Within DFT (r2SCAN), a neutral Ru vacancy (8-fold site) in TiTaRu2 in Cmmm (24-atom cell) is found to have a mean radial displacement of the defect's first coordination shell (positive outward) of -0.071 angstrom and a largest displacement of a host atom of 0.095 angstrom.

A neutral Ti-on-In antisite in Ti3Rh2In3 in P-62m (24-atom cell) was studied in DFT (r2SCAN), where its mean radial displacement of the defect's first coordination shell (positive outward) equals -0.050 angstrom and its largest displacement of a host atom equals 0.082 angstrom.

A neutral Se monovacancy (V_Se) (next to 1 Cd and 5 Sn) in CdSe5Sn4 in #79 (30 atoms/cell) was studied in hybrid DFT (HSE06), where its theoretical width of the largest electronic gap close to EF equals 0.396 eV and its theoretical occupied-unoccupied gap equals 0.396 eV.

Within DFT-PBEsol, Sn on the As site (Sn_As) in As2Na2Ra in #139 (1-in-18 replacement) is found to have a substitution energy E_sub of 0.81 eV.

Al3MoTi2 in #65 was studied in HSE12, where its theoretical E_gap equals 0.00 eV.

UMnO4 in Imma was studied in hybrid DFT (HSE06) (remark: doubtful), where its theoretical width of the largest electronic gap close to EF equals 1.079 eV.

V substituting for Sc in 2H-ScCuO2 in P63/mmc (1 in 8) was studied in DFT (r2SCAN), where its lattice parameter a equals 3.191 angstrom, its unit-cell parameter c equals 11.36 angstrom, its average bond length at the dopant site (6 nearest neighbors) equals 2.051 angstrom and its ΔV/V (per-atom volumes) equals -1.498 %.

Within r2SCAN+SOC, the (110) surface of Y5CuTe4 in I4/m (20.1 Å film) is found to have a work function Φ of 3.40 eV.